Simulation summary

* a free-standing (101) film of 8 cation layers cut from polar orthorhombic (Pca21) ZrO2, polar axis c, at +3% biaxial strain, with 1 × (OH⁻ added on the positive face and H⁺ added on the negative face) per 39 Å² cell: one-shot HSE06 on r2SCAN+rVV10 orbitals and geometries (remark: not checked against measurements; sensitive to the arrangement of H; the k-mesh can miss a band edge) electron affinity from the bulk CBM at the positive polar surface 2.68 eV, electron affinity from the bulk CBM at the negative polar surface 1.12 eV
* a free-standing (111) film of 8 cation layers cut from polar orthorhombic (Pca21) HfO2, polar axis c, with 4 × (O replaced by 2 F) on each face per 45 Å² cell: r2SCAN+rVV10 (remark: not checked against measurements; the k-mesh can miss a band edge) electron affinity from the bulk CBM at the positive polar surface 2.83 eV, electron affinity from the bulk CBM at the negative polar surface 5.19 eV
* slab model of the orthorhombic Pbcn Hf0.5Zr0.5O2 (100) surface (free-standing, 6 cation layers), indexed on a 4.9 × 5.7 × 5.2 Å cell, Hf and Zr in alternate planes, in-plane lattice relaxed, with areas as cut, bare: r2SCAN+rVV10 (remark: not checked against measurements; the k-mesh can miss a band edge) mean electron affinity χ of the two faces, referenced to the bulk conduction band minimum 2.96 eV
* isolated slab of 6 cation layers cleaved from bulk brookite TiO2 parallel to (001), ε∥ = -2% (biaxial), both faces clean, (hkl) in the 9.2 × 5.4 × 5.1 Å setting: r2SCAN+rVV10 (remark: not checked against measurements; the k-mesh can miss a band edge) mean electron affinity χ of the two faces, referenced to the bulk conduction band minimum 4.84 eV